{"compound": "NiB2O4", "space_group": "C2/c", "system": "Br substituting for O (site 1 of 2), 3.12% Br", "method": "optB88-vdW", "remark": "not the ground state", "cell spin magnetic moment [Bohr magnetons]": 15, "maximum local spin moment [Bohr magnetons]": 1.606}
{"compound": "rock salt indium(III) phosphide", "system": "Zr_In, 1-in-16 replacement", "method": "r2SCAN", "substitution energy E_sub [eV]": -2.36}
{"compound": "Bi2Zr6As", "space_group": "P31m", "method": "PBEsol", "average DOS within approximately ±0.4 eV of the Fermi level [states/eV per atom]": 0.845}
{"compound": "Be2GeSiP4", "space_group": "I-4", "method": "r2SCAN", "length of lattice vector a [Å]": 5.150, "lattice constant c [Å]": 10.29, "calculated density [g/cm³]": 2.952, "mean NN distance [Å]": 2.201, "average nearest-neighbor distance around P (CN = 4) [Å]": 2.231}